Computed values

At the WC level, MgCd3S3Se in P3m1 (-2.4% biaxial strain in the (0001) plane) shows a volume of 25 Å³/atom.
At the HISS level, Ge5Si7 in P3m1 (on the lattice of Sn5Si7) shows a computed smallest direct gap of 0.681 eV.
According to HSE06+D3(BJ), ZrSn2S2Se4 in C2/m has a computed smallest direct gap of 1.251 eV and a hole mass (harmonic mean over directions) of 0.369 m_e.
At the DSH level, HfSi5C6 in R3 (-1.5% biaxial strain in the (0001) plane) shows a computed band gap of 2.4 eV.
At the DFT-r2SCAN level, WHfTaC3 in Imm2 shows a formation energy of -0.6 eV/atom.
According to rev-vdW-DF2, LaAu2Zn3 in P6/mmm has a density of states within about 0.2 eV of the Fermi level of 0.540 states/eV per atom.
At the r²SCAN+SOC level, Ti2Ru3Bi2 in R3m shows an electron effective mass of 0.82 m_e.
According to DFT-PBEsol, LaYMo2N6 in Amm2 has a hole mass (harmonic mean over directions) of 1.204 m_e, a shear modulus (Hill average) of 63.28 GPa, a Young's modulus (Hill average) of 165.5 GPa, a Poisson's ratio (Hill average) of 0.307 and a longitudinal speed of sound in a polycrystal of 6.181 km/s.